Calculated properties

compound, system, functional, remark, result
fluorine substituting for oxygen in amorphous gallium zinc oxide with Ga:Zn = 5:1, "at an O site originally bonded to Ga at 1.87 Å, Ga at 1.93 Å, Ga at 1.95 Å", HSE06 (relaxed in HSE06), a learned potential made the glass; not checked against measurements; one site in one model; includes a lasting rearrangement of the glass, transition level below conduction band (+1/-1) -0.07 eV
"EtOH adsorbed on hydroxylated monoclinic ZrO2(-111), with 4.5 bridging OH per nm²", "coverage 0.75 per nm², intact", r²SCAN+rVV10, not checked against measurements; a bond of the surface opens, adsorption energy (negative if bound) -1.38 eV